a-Hf22.4Y13.1O64.5 by r²SCAN+rVV10 (remark: a learned potential made the glass) -> dens. 7.899 g cm⁻³, Young's modulus (Y) 136.984 GPa, average cation coordination number 6.465, mean bond distance 2.183 Å, energy of formation from the elements -3.793 eV/atom
a-Si0.87Al0.13O1.935 by a learned potential -> dens. 2.225 g cm⁻³, number density 66.769 atoms/nm³, average cation coordination number 4.002
a-Ta8.6Te23.3O68.1 by r²SCAN+rVV10 (remark: a learned potential made the glass) -> mass density ρ_m 6.10 g cm⁻³
tantalum-iridium-silicon amorphous alloy (65 at.% Ta, 21 at.% Ir and 14 at.% Si) by DFT (r2SCAN) (remark: a learned potential made the glass) -> mass density ρ_m 15.9 g cm⁻³
iron-tungsten-boron amorphous alloy (71 at.% Fe, 7 at.% W and 22 at.% B) by DFT (r2SCAN) (remark: a learned potential made the glass) -> dens. 8.508 g cm⁻³, mean coordination 12.215, mean bond distance 2.488 Å, energy of formation from the elements 0.053 eV/atom
iron-cobalt-zirconium-boron amorphous alloy (56 at.% Fe, 25 at.% Co, 5 at.% Zr and 14 at.% B) by DFT (r2SCAN) (remark: a learned potential made the glass) -> mass density ρ_m 7.66 g cm⁻³
iron-nickel-boron amorphous alloy (64 at.% Fe, 21 at.% Ni and 15 at.% B) by DFT (r2SCAN) (remark: a learned potential made the glass) -> mass density ρ_m 7.67 g cm⁻³
amorphous Al44Si42Y14 oxide by a learned potential -> dens. 2.941 g cm⁻³, number density 75.575 atoms/nm³, average cation coordination number 4.485
a-Si22.6Ca11.3Al3.8O62.3 by r²SCAN+rVV10 (remark: a learned potential made the glass) -> mass density ρ_m 2.65 g cm⁻³
a-Si21.9Ca17.2O60.9 by r²SCAN+rVV10 (remark: a learned potential made the glass) -> mass density ρ_m 2.68 g cm⁻³
amorphous Al79Zr21 oxide by r²SCAN+rVV10 (remark: a learned potential made the glass) -> dens. 3.810 g cm⁻³, Young's modulus (Y) 141.711 GPa, average cation coordination number 5.088, mean bond distance 1.900 Å, energy of formation from the elements -3.312 eV/atom
a-Ti10Si8Zr8Ge7.3O66.7 by r²SCAN+rVV10 (remark: a learned potential made the glass) -> dens. 3.938 g cm⁻³, Young's modulus (Y) 91.863 GPa, average cation coordination number 4.980, mean bond distance 1.893 Å, energy of formation from the elements -2.924 eV/atom
amorphous germanium-arsenic-tellurium (32 at.% Ge, 24 at.% As and 44 at.% Te) by r²SCAN+rVV10 (remark: a learned potential made the glass) -> mass density ρ_m 5.32 g cm⁻³
a-Zr21Si9.7Ti2.7O66.7 by r²SCAN+rVV10 (remark: a learned potential made the glass) -> dens. 4.418 g cm⁻³, Young's modulus (Y) 105.580 GPa, average cation coordination number 5.575, mean bond distance 2.009 Å, energy of formation from the elements -3.397 eV/atom
a-Hf27.9Al6.5O65.6 by r²SCAN+rVV10 (remark: a learned potential made the glass) -> dens. 8.680 g cm⁻³, Young's modulus (Y) 160.236 GPa, average cation coordination number 6.147, mean bond distance 2.071 Å, energy of formation from the elements -3.646 eV/atom
a-Si25.1Al14.1O39.5N21.3 by a learned potential -> dens. 2.736 g cm⁻³, number density 81.730 atoms/nm³, average cation coordination number 4.089
amorphous Mo61Ti26Al13 by DFT (r2SCAN) (remark: a learned potential made the glass; some cells are partly ordered) -> mass density ρ_m 7.67 g cm⁻³
a-Si20.3Li9.3Al6.1Sr4.9O59.3 by r²SCAN+rVV10 (remark: a learned potential made the glass) -> mass density ρ_m 2.76 g cm⁻³
amorphous Ti61Al39 oxide by r²SCAN+rVV10 (remark: a learned potential made the glass) -> mass density ρ_m 3.73 g cm⁻³
a-Ga24.2Zn19.8O56 by r²SCAN+rVV10 (remark: a learned potential made the glass) -> dens. 5.335 g cm⁻³, Young's modulus (Y) 101.256 GPa, average cation coordination number 4.378, mean bond distance 1.928 Å, energy of formation from the elements -1.826 eV/atom
a-Zr18Hf8.7La8O65.3 by r²SCAN+rVV10 (remark: a learned potential made the glass) -> mass density ρ_m 6.61 g cm⁻³
a-Si37.1Al2.8O23.4N36.7 by r²SCAN+rVV10 (remark: a learned potential made the glass) -> mass density ρ_m 2.87 g cm⁻³
a-Ga12.7In9.5Sn9.5Zn7.9O60.3 by r²SCAN+rVV10 (remark: a learned potential made the glass) -> mass density ρ_m 6.12 g cm⁻³
amorphous In56Hf18Al15Sn11 oxide by r²SCAN+rVV10 (remark: a learned potential made the glass) -> dens. 6.990 g cm⁻³, Young's modulus (Y) 132.033 GPa, average cation coordination number 5.724, mean bond distance 2.095 Å, energy of formation from the elements -2.381 eV/atom
amorphous Si69Zr15Y9B7 oxide by r²SCAN+rVV10 (remark: a learned potential made the glass) -> dens. 2.955 g cm⁻³, Young's modulus (Y) 70.794 GPa, average cation coordination number 4.397, mean bond distance 1.795 Å, energy of formation from the elements -3.093 eV/atom
amorphous antimony-selenium (29 at.% Sb and 71 at.% Se) by r²SCAN+rVV10 (remark: a learned potential made the glass) -> mass density ρ_m 5.03 g cm⁻³
amorphous tin-germanium-tellurium (12 at.% Sn, 25 at.% Ge and 63 at.% Te) by r²SCAN+rVV10 (remark: a learned potential made the glass) -> mass density ρ_m 5.65 g cm⁻³
a-Zr32.3La2.8O57.1N7.8 by r²SCAN+rVV10 (remark: a learned potential made the glass) -> mass density ρ_m 5.64 g cm⁻³
a-Si24.7Al17.2O23.8N34.3 by r²SCAN+rVV10 (remark: a learned potential made the glass) -> mass density ρ_m 3.00 g cm⁻³
amorphous germanium-tellurium-selenium (22 at.% Ge, 46 at.% Te and 32 at.% Se) by r²SCAN+rVV10 (remark: a learned potential made the glass) -> mass density ρ_m 4.96 g cm⁻³
amorphous Hf60Al16Zr16Ba8 oxide by r²SCAN+rVV10 (remark: a learned potential made the glass) -> mass density ρ_m 7.52 g cm⁻³
amorphous Zr63Hf25Ba12 oxide by r²SCAN+rVV10 (remark: a learned potential made the glass) -> dens. 6.358 g cm⁻³, Young's modulus (Y) 114.673 GPa, average cation coordination number 6.576, mean bond distance 2.235 Å, energy of formation from the elements -3.643 eV/atom